According to HSE06 hybrid DFT, the La_Hf-La_Hf associate in zircon-type HfSiO4 (charge -1, spin 1/2, about C2h symmetry, nucleus: O with 1 Si at 1.60 Å, 1 Hf at 2.09 Å and 1 La at 2.50 Å, 2.47 Å from the atom with the most spin, mean of 2 alike) has an isotropic ¹⁷O hyperfine coupling a of -8.83 MHz, an axial ¹⁷O hyperfine coupling b (A∥ = a + 2b) of -19.2 MHz, a net spin on the atom (in its Voronoi cell) of 0.111 electrons, a net s spin on the atom (in its PAW sphere) of 0.002 electrons and a net p spin on the atom (in its PAW sphere) of 0.100 electrons.
According to r2SCAN on r2SCAN+rVV10 geometries, a C atom (in C8H10O2Ru; bonded to 2 H, C and Ru; one of 2 alike) of the adsorbed product of the step Ru(dmbd)(CO)3 → Ru(dmbd)(CO)2* + CO* (dmbd = 2,3-dimethylbutadiene) on Pt(111) surface with a 1/4 ML (2×2) oxygen overlayer in fcc hollow sites (0.94 nm⁻² coverage) (remark: the program warned about the relaxation's electronic state; the product may have lower forms) has a Bader charge of C (ground state) of -0.07 e, a Bader charge of C (with the core hole, counting its charge) of -1.16 e, an adsorbate's gain of Bader electrons with the core hole (which overstates the charge transfer) of 0.83 and a range of the initial-state C 1s shifts over the like atoms (highest less lowest) of 0.06 eV.